First-principles data

RbAg3Cd2(10-10) surface (space group No. 191), slab: large by r²SCAN → r²SCAN adsorption energy of H2O -0.60 eV, r²SCAN adsorption energy of NH3 -0.49 eV, r2SCAN adsorption energy difference (H2O minus NH3) -0.109 eV
Ba2Ag2Sn (space group No. 15) by r²SCAN → r²SCAN adsorption energy of H2O -0.74 eV, r²SCAN adsorption energy of NH3 -0.63 eV, r2SCAN adsorption energy difference (H2O minus NH3) -0.11 eV
Ni13Ir3(111) surface (space group No. 38) by r²SCAN → r²SCAN adsorption energy of H2O -0.57 eV, r²SCAN adsorption energy of NH3 -0.97 eV, r2SCAN adsorption energy difference (H2O minus NH3) 0.404 eV
FeCo2 (space group P4/mmm), (110) surface by r²SCAN → r²SCAN adsorption energy of H2O -0.55 eV, r²SCAN adsorption energy of NH3 -0.90 eV, r2SCAN adsorption energy difference (H2O minus NH3) 0.351 eV
MgRu2P(110) surface (space group No. 225), slab: large by r²SCAN → r²SCAN adsorption energy of H2O -0.84 eV, r²SCAN adsorption energy of NH3 -0.94 eV, r2SCAN adsorption energy difference (H2O minus NH3) 0.104 eV
Gd2FeNi(0001) surface (space group No. 194), slab: large by r²SCAN → r²SCAN adsorption energy of H2O -0.84 eV, r²SCAN adsorption energy of NH3 -0.70 eV, r2SCAN adsorption energy difference (H2O minus NH3) -0.139 eV
TiCo2B4 (space group Immm), (112) surface by r²SCAN → r²SCAN adsorption energy of H2O -0.89 eV, r²SCAN adsorption energy of NH3 -1.22 eV, r2SCAN adsorption energy difference (H2O minus NH3) 0.331 eV
Cr4Ni15Ga(001) surface (space group No. 123) by r²SCAN → r²SCAN adsorption energy of H2O -0.53 eV
CaNi4O6(111) surface (space group No. 63) by r²SCAN → r²SCAN adsorption energy of H2O -1.07 eV, r²SCAN adsorption energy of NH3 -1.28 eV, r2SCAN adsorption energy difference (H2O minus NH3) 0.207 eV
YThIr2(001) surface (space group No. 38) by r²SCAN → r²SCAN adsorption energy of H2O -0.93 eV, r²SCAN adsorption energy of NH3 -0.93 eV, r2SCAN adsorption energy difference (H2O minus NH3) -0.006 eV
RuPt3 (space group P4/nmm) by r²SCAN → r²SCAN adsorption energy of H2O -0.71 eV, r²SCAN adsorption energy of NH3 -1.28 eV, r2SCAN adsorption energy difference (H2O minus NH3) 0.574 eV
CaCu5-type LaCu5(10-10) surface by r²SCAN → r²SCAN adsorption energy of H2O -0.89 eV, r²SCAN adsorption energy of NH3 -0.81 eV, r2SCAN adsorption energy difference (H2O minus NH3) -0.082 eV
stoiberite (Cu5V2O10), (001) slab by r²SCAN → r²SCAN adsorption energy of H2O -0.67 eV, r²SCAN adsorption energy of NH3 -1.02 eV, r2SCAN adsorption energy difference (H2O minus NH3) 0.35 eV
NiIrSi2(110) surface (space group No. 26) by r²SCAN → r²SCAN adsorption energy of H2O -0.71 eV, r²SCAN adsorption energy of NH3 -1.23 eV, r2SCAN adsorption energy difference (H2O minus NH3) 0.526 eV
SrCu7O12(110) surface (space group No. 204) by r²SCAN → r²SCAN adsorption energy of H2O -0.97 eV, r²SCAN adsorption energy of NH3 -1.13 eV, r2SCAN adsorption energy difference (H2O minus NH3) 0.166 eV
Zr3Ru(001) surface (space group No. 123) by r²SCAN → r²SCAN adsorption energy of H2O -1.00 eV, r²SCAN adsorption energy of NH3 -1.06 eV, r2SCAN adsorption energy difference (H2O minus NH3) 0.059 eV